Simulation summary

We ran PBEsol on HSE06 geometries on interstitial K in α-quartz SiO2 (space group P3221) (charge 0, spin 1/2, about C1 symmetry, nucleus: K with 7 O at 2.40 to 2.76 Å, part of the defect, 2.93 Å from the atom with the most spin) (remark: this charge is never the stable one) and found that its ³⁹K nuclear quadrupole coupling constant (NQCC), eQV_zz/h is -4.94 MHz and its spin density integrated over the atom's Voronoi cell is 0.004 electrons.
When Li/Y co-doped zinc-blende ZnO (4.17% Li and 4.17% Y, as fractions of cation sites) (zero pressure, one Zn₄₄Li₂Y₂O₄₈ SQS) is calculated with HSE06 on r2SCAN+rVV10 geometries (remark: not checked against measurements), the ΔE relative to wurtzite is 36.2 meV per formula unit.